First-principles data

We ran DFT-r2SCAN on TiV3O8 (space group Immm) and found that its average volume per atom is 9.9 Å^3/atom.

When Pt2Hf2Se3Te5 (space group P1) is calculated with rVV10, the electronic density of states near the Fermi level (within about 0.4 eV) is 0.246 states/eV per atom.

We ran DFT-HSE06 on a neutral Pd vacancy (VPd) (site 2 of 4) in BiPd9Ca2 (space group P4/mmm) (24-site supercell) and found that its electronic density of states near the Fermi level (within about 0.4 eV) is 0.320 states/eV per atom.

When MoMg3N4 (space group C2/m) is calculated with HISS, the theoretical direct band gap is 3.958 eV.